First-principles data

Task: estimate the r2SCAN+rVV10 result for a single Bi adatom on clean TiC(100) (no chemical reaction with the support) (remark: this method missed its lab check).
Answer: binding energy relative to the free atom (positive = bound) 2.27 eV

Q: What does PBEsol on rescaled r2SCAN geometries give for the substitutional Co-Co pair on Cu sites in copper (Cu) [Fm-3m, No. 225] (supercell size: 108 sites) (remark: not checked against measurements; only an order of magnitude, with no vibrational entropy)?
A: The base-10 logarithm of the mass-action constant for pair formation at 100 °C (dilute solution, concentrations per host atom) is 3.2 and the base-10 logarithm of the mass-action constant for pair formation at 400 °C (dilute solution, concentrations per host atom) is 2.1.

Q: What does DFT-r2SCAN give for the 84 O atoms in amorphous indium gallium zinc oxide with an atomic ratio of In:Ga:Zn = 1:1:4 (pristine, quenched model 5) (remark: not checked against measurements; a learned potential made the glass)?
A: The standard deviation of per-atom O 1s binding-energy shifts in the initial-state approximation is 0.32 eV, the most negative O 1s core-level binding-energy shift from the average (initial-state approximation) is -0.62 eV and the highest initial-state O 1s binding energy minus the mean for the same atoms is 0.85 eV.

Q: What does rev-vdW-DF2 give for the reaction Ti(N(CH3)2)2Cl2(g) + NH3(g) → TiN(s) + 3/2 HN(CH3)2(g) + 1/2 CH3NCH2(g) + 2 HCl(g) (remark: this method missed its lab check, putting depositions too far uphill)?
A: The E_elec(products) − E_elec(reactants) is 1.38 eV, the reaction Gibbs energy at 200 °C with all gaseous species at partial pressures of 1 bar is -0.03 eV, the reaction Gibbs energy at 300 °C with all gaseous species at partial pressures of 1 bar is -0.27 eV and the reaction Gibbs energy at 400 °C with all gaseous species at partial pressures of 1 bar is -0.50 eV.

Q: What does harmonic transition-state theory on rev-vdW-DF2 give for the reaction Si(CH3)2(OCH(CH2N(CH3)2)(CH3))* → Si(CH3)(OCH(CH2N(CH3)2)(CH3))* + CH3* on Ni(111) (remark: this method missed its lab check on barriers)?
A: The log10 kf(200 °C) in s⁻¹ is 7.2, the log10 kf(300 °C) in s⁻¹ is 8.1, the log10 kf(400 °C) in s⁻¹ is 8.7 and the log10 kb (s⁻¹ per site, unit coverages) at 300 °C is 6.4.

Q: What does DFT-PBEsol give for the band of the Hf-N stretch of N bonded to two C and Hf (mixed with the rock of CH3 bonded to N; 2 modes per cell) at the reacting site after the step N-H* + Hf(NMe2)4 → N-Hf(NMe2)3* + HNMe2 on AlN(10-10) surface with each top-layer Al capped by one NH2 and each top-layer N by one H (0.9 nm² per periodic cell) (remark: not checked against measurements; the product may have lower forms; rough, from few k-points)?
A: The integrated IR absorption intensity per cell, summed over both in-plane polarisations is 300 km/mol.

Q: What does r2SCAN+rVV10 give for the etch step (*Si)GeCl3 + H(g) → *Si• + GeHCl3(g) (H• breaking the last Ge-Si back bond, from the Ge side; once the site has reacted with 2 Cl2) on Si0.5Ge0.5(100)-(2×1), with one Cl on each dimer atom (at a site where one Ge atom starts bonded to Cl at 2.17, Cl at 2.17, Cl at 2.17, Si at 2.52 Å, 1.22 nm² cell) (remark: includes the strain of a crowded layer; one random arrangement of the alloy; other bonds change too)?
A: The ZPE correction to the reaction energy (separated reactants → separated products) is 0.21 eV.

Q: What does BEEF-vdW on rescaled rev-vdW-DF2 geometries give for atomic S on the Si-terminated C49-TiSi2(021) surface (axes a < c < b, 1.2 S atoms/nm², most stable site) (remark: the same calculation in rev-vdW-DF2 missed its lab check on pure metals; the real surface would probably be partly covered by its own adatoms)?
A: The adsorption energy of S relative to H2S(g) − H2(g) (negative = exothermic) is -1.79 eV.

Task: estimate the rev-vdW-DF2 result for the band of the bend of OH bonded to Si (mixed with the motion of the slab's own bonds; Si-O stretch of OH bonded to Si; the 2nd highest in wavenumber of 3 such; one mode per cell) at the reacting site before the step O-H* + SiMe3(NEt2) → O-SiMe2(NEt2)* + CH4 on OH-terminated amorphous SiO2 (4.1 OH nm⁻²) (1.5 nm² per periodic cell) (remark: such values missed their lab check in r2SCAN+rVV10; one small patch, and a learned potential made the glass; less sure, as it couples to atoms that were held).
Answer: wave number (harmonic) 851 1/cm

Q: What does RPBE on r2SCAN geometries give for Cr on Ta's site in Ta2N [P-31m]?
A: The atomic magnetic moment of chromium is 1.98 μ_B.

Task: estimate the r2SCAN on HSE06 geometries result for the Zr-Mg pair (Zr_In–Mg_In) in bixbyite diindium trioxide [Ia-3, No. 206] (charge +1, spin 1/2, on the In site with 6 O at a mean 2.18 Å and the In site with 6 O at a mean 2.19 Å, about C1 symmetry, nucleus: Mg with 6 O at 2.12 to 2.20 Å, part of the defect, 2.19 Å from the atom with the most spin) (remark: the isotropic part lacks core polarization).
Answer: A_iso(²⁵Mg) 1.89 MHz and axial component b of the ²⁵Mg hyperfine tensor (A∥ = A_iso + 2b) -0.17 MHz

Task: estimate the DFT-r2SCAN result for a Zn atom (with a share of the trapped electrons; neighbours O at 1.88 and 1.95 Å; nearest metal Zn at 2.44 Å; 2.88 Å from the defect) at an O vacancy holding one H (charge -1; as H on metal; the missing O was bonded to 4 Zn; nearest metals Zn at 1.8 Å, Zn at 1.8 Å, Zn at 2.0 Å, Zn at 2.1 Å and Zn at 2.9 Å) in amorphous indium zinc oxide with an atomic In:Zn ratio of 1:2 (remark: such values missed their lab check; a learned potential made the glass; it may ionize in a larger cell; metals trap two of the electrons, and in HSE06 such forms are almost never as stable as charge +1).
Answer: electric quadrupole interaction constant C_Q(⁶⁷Zn) 45.8 MHz and quadrupolar asymmetry parameter ηQ 0.55

Task: estimate the DFT-r2SCAN result for the Si-N pair (Si_Y–N_O) in cubic yttrium sesquioxide (charge 0, C1 symmetry, atom: the defect's Si, with 3 O and 1 N as neighbours).
Answer: highest local vibrational mode (LVM) frequency with only this atom allowed to move 570 1/cm, single-atom vibrational frequency along the axis of intermediate stiffness with all other atoms frozen 519 1/cm and lowest vibrational wavenumber from the single-atom partial Hessian (all other atoms frozen) 510 1/cm

Q: What does PBEsol ΔSCF on r2SCAN+rVV10 geometries give for an O atom (bonded to H and O; donating an H bond to O) of intact adsorbed H2O2 on clean (-111) face of ZrO2 in the monoclinic phase (adsorbed at a surface density of 0.75 × 10¹⁴ per cm²) (remark: not checked against measurements; at best metastable, as a reacted form is lower; less sure, as electrons probably drifted into a level that the hole pulls down)?
A: The chemical shift ΔEb of the O 1s photoelectron line, referred to O attached to H and a second O in gas-phase H2O2 is -2.87 eV.

Q: What does r2SCAN+rVV10 give for a neutral Bi atom on Sb's site in clean GaSb(110) (1.58 nm² cell)?
A: The average Bi-host bond distance d_avg (surface atomic layer) is 2.72 Å, the bond length averaged over all bonds from a second-atomic-layer Bi atom to the host lattice is 2.71 Å, the ⟨d(Bi–host)⟩ for Bi in atomic layer 3 is 2.72 Å, the average Bi–host bond length in the fourth layer is 2.70 Å and the mean Bi-host bond distance (Bi in the 6th atomic layer) is 2.70 Å.

Task: estimate the DFT-PBEsol result for the band of the bend of NH bonded to two Si (the 2nd highest in wavenumber of 3 such; 2 modes per cell) at the reacting site after the step N-H* + Si(nPr)Cl3 → N-Si(nPr)Cl2* + HCl on β-Si3N4(0001) with surface densities of 6.0 nm⁻² for NH2 and 6.0 nm⁻² for NH (1.5 nm² per periodic cell) (remark: not checked against measurements; the product may have lower forms; rough, from few k-points).
Answer: integrated IR absorption intensity per cell, summed over both in-plane polarisations 470 km/mol